DFT results

r2SCAN+U run on EuCd2As2 (europium cadmium arsenide) (space group P-3m1) finished: Curie Weiss temperature = 8.2 K
r2SCAN+SOC run on Ta2VCo9 (space group P4/mmm) finished: orbital moments (spins along c, Ta) = -0.007 μB, orbital moments (spins along a, Ta) = -0.009 μB
DFT-r2SCAN run on Sc3Ir3Ge2B (space group P-62m) finished: field gradient Vzz (B) = -0.17 ×10²¹ V/m², quadrupole coupling size (B) = 0.164 MHz, highest NQR line (B) = 0.082 MHz
DFT-r2SCAN run on Ag7Au3Al intermetallic (space group P3m1), Mössbauer hyperfine parameters of 197Au finished: quadrupole splitting (Au) = 1.41 mm/s, field gradient Vzz (Au) = 11.5 ×10²¹ V/m², field gradient's asymmetry (Au) = 1
HSE06+SOC run on In0.25Al0.75N/Al0.1875Ga0.8125N heterojunction on a (0001) GaN substrate (remark: this method failed a lab check: barrier for holes) finished: hole barrier from the first layer into the second = -0.165 eV
r2SCAN+SOC run on NiPd5Au2 (space group Pbam) finished: magnetic anisotropy constant = 0.065 MJ/m³, magnetic anisotropy energy = 0.049 meV per magnetic atom
r2SCAN+rVV10 run on Tl2IrBr2F4 (space group C2/m), Mössbauer hyperfine parameters of 193Ir finished: quadrupole splitting (Ir) = -5.52 mm/s, field gradient Vzz (Ir) = -35.6 ×10²¹ V/m², field gradient's asymmetry (Ir) = 0.15
DFT-r2SCAN run on BaAu2As2 (barium gold arsenide) (space group C2/m) finished: field gradient Vzz (Au) = -7.84 ×10²¹ V/m², field gradient's asymmetry (Au) = 0.39
r2SCAN+rVV10 run on YAlSe3 (yttrium aluminum selenide) (space group Cmc21) finished: rms displacement at 298 K (Se, a) = 0.104 Å, rms displacement at 298 K (Se, b) = 0.123 Å, rms displacement at 298 K (Se, c) = 0.110 Å
DFT-r2SCAN run on Ba3Rh2IrO9 (barium rhodium iridium oxide) (space group R-3m) finished: field gradient Vzz (Ir) = 35.4 ×10²¹ V/m², field gradient's asymmetry (Ir) = 0.00, quadrupole coupling size (Ir) = 698 MHz, highest NQR line (Ir) = 349 MHz
r2SCAN+rVV10 run on MnInSn2S5 (space group P21) finished: distance to the next valence band of its spin = 0.32 eV
r2SCAN+U run on CaMo2O4 (calcium molybdenum oxide) (space group Fd-3m) finished: rms displacement along one axis at 298 K (Ca) = 0.086 Å, rms displacement along one axis at 298 K (Mo) = 0.073 Å, rms displacement along one axis at 298 K (O) = 0.087 Å